Simulation summary

| Crystal | Symmetry | System | Theory | net magnetization [Bohr magnetons per atom] |
|---|---|---|---|---|
| Co-Al compound CoAl₆ | - | thin film exposing the (001) face, ~13 Å thick, outermost Al replaced by Ti | PBE | 0.0 |
| MnPdTe2 | P-3m1 | (10-10) surface, 7.1 Å film | PBEsol | 0.9 |
| CuCoBa₄Hg₂O₈ | I4/mmm | - | PBEsol | 0.1 |
| ScVTa2O8 | Imm2 | - | RPBE | 0.2 |
| Fe-Sn compound Fe₃Sn | - | thin film exposing the (0001) face, ~8 Å thick, outermost Sn replaced by Ga | r²SCAN | 2.0 |
| NbMnP (niobium manganese phosphide) | Pnma | (010) surface, 5.4 Å thin film | PBEsol | 0.6 |
| Li-Gd-Ag compound LiGd₃Ag₄ | Im-3m | - | PBEsol | 2.8 |
| Fe2CoNi | P4/mmm | (110) surface, 6.0 Å film | r²SCAN | 2.1 |